ωB97M-V/SMD//B3LYP-D4 predicts that the oxidation of the Cd–S bond in the CdS cluster model Cd(OH)(H2O)2-SH by H2O2 in aqueous solution (3 additional explicit water molecules, 1 M etchant, stepwise oxidation) (remark: this method missed its lab check; the change with temperature is unreliable; probably too high, as this functional overestimates saddles with a long O-O bond; the metal has fewer neighbors than in many solids, so may react far more easily than its film; the metal may hold too few waters; ωB97M-V's barriers on metals are below measured ones) has a Gibbs energy barrier at 80 °C (largest rise from the reactants or any minimum reached first) of 132.4 kJ/mol and a log10 of the Eyring rate per bond in s⁻¹ (80 °C, 1 mol/L of etchant) of -6.7.